Calculated properties

According to LDA, SrCaMgP$_2$ in Cmc2$_1$, #36 (remark: doubtful: it includes the strain energy of another functional's geometry) has an E$_f$ of -1.13 eV per atom.